{"formula": "Bi5Ba8I", "sg": "I-4", "xc": "r²SCAN+rVV10", "nearest neighbours (Ba–Bi) [Å]": 3.47, "nearest neighbours (Ba–I) [Å]": 3.66}
{"formula": "Cu5Pt6Cr", "sg": "Immm", "xc": "DFT-r2SCAN", "states at the Fermi level [per eV per atom]": 0.58}
{"formula": "silicon dioxide", "sg": "Imma", "xc": "DFT-r2SCAN", "distance to the next valence band [eV]": 0.00}
{"formula": "ZnCs6Br8", "sg": "R-3", "xc": "DFT-HSE06", "theoretical least direct gap [eV]": 4.82, "theoretical band gap with spin-orbit coupling [eV]": 4.58, "theoretical least direct gap with spin-orbit coupling [eV]": 4.63}
{"formula": "2H-tungsten disulphide", "xc": "r²SCAN+rVV10", "field gradient Vzz (W) [×10²¹ V/m²]": -17.6, "field gradient's asymmetry (W)": 0.00, "field gradient Vzz (S) [×10²¹ V/m²]": -4.83, "field gradient's asymmetry (S)": 0.00, "quadrupole coupling size (S) [MHz]": 8.11, "highest NQR line (S) [MHz]": 4.05}
{"formula": "Li2C2O2N8·4H2O", "sg": "P-1", "xc": "r²SCAN+rVV10", "electron mass within layers [m_e]": 4.4, "electron density of states mass [m_e]": 5.5, "effective density of conduction states at 300 K [per cm³]": 3.3e+20, "distance to the next conduction band [eV]": 0.44, "hole mass [m_e]": 5.1, "hole mass within layers [m_e]": 5.2}
{"formula": "Al2InRhSc3Ge2", "sg": "Amm2", "xc": "DFT-r2SCAN", "electrons per atom (filled shells, Ge 4p)": 3.2, "band centre from the Fermi level (filled shells, Ge 4p) [eV]": -3.45}
{"formula": "C14H19N", "sg": "P-1", "xc": "r²SCAN + spin-orbit coupling", "valence spin splitting [meV]": 0.00, "valence spin splitting coefficient α [eV Å]": 0.00, "conduction spin splitting [meV]": 0.00, "conduction spin splitting coefficient α [eV Å]": 0.00}